crystal & space group & measured & theory & remark & result \\
\hline
orthorhombic Sc$_{4}$AlN$_{3}$ & Pmmn & - & DFT-r2SCAN & the magnetic order is undecided & net moment 0.06 μB/atom \\
La8Ti7SnRuSb7O48 & P312 & - & DFT-r2SCAN & the magnetic order is undecided & largest atomic moment 1.58 μB; magnetisation 0.04 T; lead of parallel spins over the best other order 0.0 meV per magnetic atom \\
orthorhombic SnTe (stannous telluride) & Cmcm & SnTe (NaCl type, Fm-3m): band gap 0.18 eV (at L) & rev-vdW-DF2 & - & calculated band gap 0.08 eV \\
half-Heusler NbRuSb & - & - & the study of doping limits (r2SCAN, against HSE06's band edges) & - & p-type doping limit above the valence-band top -0.10 eV; n-type doping limit below the conduction-band bottom -0.40 eV \\